When the bimolecular gas-phase exchange WF6 + SiH2I2 → WF5I + SiH2FI is calculated with ωB97M-V//ωB97X-D3(BJ), the Eckart transmission coefficient for the highest-energy transition state at 100 °C is 1, the Eckart transmission coefficient for the highest-energy transition state at 200 °C is 1, the Eckart transmission coefficient for the highest-energy transition state at 300 °C is 1 and the Eckart transmission coefficient for the highest-energy transition state at 400 °C is 1.
We ran r2SCAN on the (301) boundary between rutile TiO2 grains tilted symmetrically about [010] (remark: not checked against measurements; may depend on the cell's size) and found that its separation work is 2.08 J m⁻².
When the gas-phase reaction between MoOCl4 and SiF2 yielding the insertion product MoO(SiClF2)Cl3 is calculated with PW6B95-D3(BJ)//ωB97X-D3(BJ) (remark: the same calculation in ωB97M-V missed its lab check on transition metals' reaction enthalpies), the enthalpy change from reactants to products at 298 K is -193.1 kJ mol⁻¹.
When the [001]-oriented step edge on the (110) face of molybdenum (Mo) in Im-3m (unreconstructed, one layer high, from the vicinal (750) surface with terraces 13.3 Å wide) is calculated with LDA on rescaled PBEsol geometries (remark: the same calculation in r2SCAN+rVV10 missed its lab check), the energy to form one repeat length of step edge is 681 meV and the formation energy per unit length of step edge is 218.9 meV/Å.
We ran r2SCAN on an O atom (bonded to 1 In and 2 Ga; to 1 In, 2 Ga and 1 Zn without the defect; 2.02 Å from the defect) at an O vacancy (charge +2; the missing O was bonded to 2 In, 1 Ga and 1 Zn; nearest metals Zn at 2.2 Å, Ga at 2.4 Å, In at 2.4 Å, In at 2.6 Å and Zn at 3.5 Å) in amorphous In-Ga-Zn oxide (In:Ga:Zn = 2:1:1) (remark: such values missed their lab check; a learned potential made the glass) and found that its ¹⁷O quadrupole coupling constant (C_Q) is 5.01 MHz and its ηQ is 0.50.
We ran transition-state theory on HSE06-D3(BJ)//r2SCAN+rVV10 on the reaction O-H* + Ru(EtCp)2 → O-Ru(EtCp)* + EtCpH (Ru(EtCp)2 = bis(ethylcyclopentadienyl)ruthenium) on methylated amorphous SiO2 with 2.8 Si-CH3/nm² and 1.4 OH/nm² (model of SiOCH) (1.45 nm² cell, gas at 10 Pa) (remark: r2SCAN+rVV10 missed its lab check on sticking probabilities; a higher saddle may lie on the way; one patch of a glass that a learned potential made; the slab may have a lower form) and found that its activation energy of the reaction from the adsorbed state, from the local Arrhenius slope at 250 °C is 2.08 eV, its log10 of the forward rate constant from the adsorbed state (s⁻¹) at 250 °C is -7.8, its log10 of the backward rate constant (s⁻¹) at 250 °C is 6.9 and its base-10 logarithm of the per-site forward rate in s⁻¹ at 250 °C, assuming no reverse reaction is -12.6.
We ran r2SCAN+rVV10 on the reaction BH3(g) + Cl* → BH2* + HCl(g) (exchange with a surface group; the two bonds swap partners) at a surface Si atom on Cl-covered Si(110) (1.25 nm² cell) (remark: not checked against measurements; includes the strain of a crowded layer) and found that its reaction energy from separated reactants to separated products is 0.34 eV.
We ran LAK ΔSCF on r2SCAN geometries on an N atom (bonded to 5 Ti at 2.05 to 2.14 Å; in the electrode's outer plane) in a stack of metal-insulator-metal stack (amorphous HfO2, TiN(001) electrodes) (remark: atoms' shifts narrowly missed their lab check; one small model of the interface; the stack has a lower, rebuilt form) and found that its N 1s core-electron binding energy (CEBE) from the Fermi level, with one-line calibration to experiment is 396.59 eV and its N 1s binding energy shift relative to the average peak position in the electrode interior is -0.47 eV.
When the first intermediate in the aqueous cleavage of the Si-N bond of Si(NH2)2(OH)-N(SiH3)2 (a cluster model of silicon nitride) by HF with H3O⁺ (3 further explicit waters, etchant at 1 mol/L, its parts already together, associative path; at this point: adduct) is calculated with ωB97M-V/SMD//B3LYP-D4, the Wiberg bond order between the central Si and the leaving N is 0.67, the IAO atomic charge at the Si centre is 1.80 e, the leaving-nitrogen IAO charge is -1.34 e and the Wiberg bond index of the newly formed Si–F bond is 0.47.
When interstitial H in a heterostructure of monoclinic HfO2(010) between W(110) electrodes (2.0 Å from the electrode's outer plane at interface 1, 9.4×10¹³ per cm²) is calculated with HSE06 (remark: one site in one model; only its sign was checked against measurements), the electron Schottky barrier shift (positive if the effective work function rises) is 0.01 eV.
When Si-N bond breaking in silicon nitride (modeled by the cluster SiF3-NHSiH3) by an aqueous etchant of HF plus H3PO4 (3 further explicit waters, etchant at 1 mol/L, its parts already together, associative path) is calculated with PBE0-D3(BJ)/SMD//B3LYP-D4 (remark: this method missed its lab check), the relative free energy ΔG of the adduct INT3 at 25 °C with the separated reactants as reference is -37.1 kJ mol⁻¹ and the Gibbs free energy change from the separated reactants to the product complex at 25 °C is -46.7 kJ mol⁻¹.
When Zr on Si's site at the double Shockley stacking fault (6,2) on (0001) in SiC in P63mc (4H polytype, Zhdanov numbers counted towards the Si face, charge 0) is calculated with PBEsol on rescaled r2SCAN geometries (VASP) (remark: not checked against measurements), the segregation energy at the site closest to the fault plane (relative to the bulk cubic site, negative if bound) is 0.169 eV and the segregation energy at the most favorable site near the fault (relative to the bulk cubic site, negative if bound) is 0.164 eV.
We ran RPBE on rescaled rev-vdW-DF2 geometries on W in place of one Rh atom 3.7 Å below the Rh(100) surface (remark: the same calculation in rev-vdW-DF2 missed its lab check on pure metals) and found that its W_Rh defect formation energy with chemical potentials from solid W and solid Rh is -0.85 eV.
When trimethylindium adsorbed on amorphous Al2O3 with 7.2 OH/nm² (1.11 nm² cell) is calculated with r2SCAN+rVV10 (remark: includes a surface proton's move; one patch of a glass that a learned potential made; the slab has a lower form), the shortest distance from the molecule's In to the surface's O is 2.29 Å and the total Bader charge of the adsorbed molecule is -0.04 e.
When hcp Ru(0001) surface covered by a thin Al2O3 layer quenched from the melt (layer of 49 atoms per nm², mean of 2 samples, 101 Å² surface cell) is calculated with PBEsol + Boltzmann transport (remark: the same calculation in r2SCAN missed its lab check; a learned potential made the layer), the non-specularity 1 − p of electron scattering (0 if specular) is 0.484 and the one surface's contribution to (ρ − ρ0)d in a thick film is 3.48 μΩ cm nm.
When an antiparallel bilayer of ZrSe2 with its upper layer shifted 1/6 of the cell's long diagonal from AbC CbA stacking (sites lettered from the bottom, anions in capitals, AbC AcB is at 1/3) is calculated with r2SCAN+rVV10 (remark: not checked against measurements), the energy measured from that of the AbC AcB stacking sequence is 41.48 meV per unit cell, the van der Waals gap (distance between facing atomic planes) is 3.459 Å and the electrostatic potential jump from the vacuum below to the vacuum above is 14.6 mV.